Computed values

Calculations on Cs2CuGaCl6 [Fm-3m] with HSEsol yield a magnetic moment per atom of 0.00 μB per atom.
Calculations on B36CMg3Si9 [R3m] with hybrid DFT (HSE06) yield a theoretical minimum vertical gap between the valence and conduction bands of 1.64 eV.
With DFT (r2SCAN), we obtain for ordered Cs0.5Rb0.5Au [Amm2] an E_form of -0.35 eV atom⁻¹.
Calculations on CrPdTe2 [P-3m1] with DFT (r2SCAN) yield a magnetic moment per atom of 0.00 μB per atom.